Calculated properties

We ran HISS on Mn6Te5S (space group R3) and found that its V/N is 24.1 Å³/atom. We ran HSE03 on the Pd-In compound Pd4In (space group Imma, No. 74) and found that its V/N is 16.0 Å³/atom.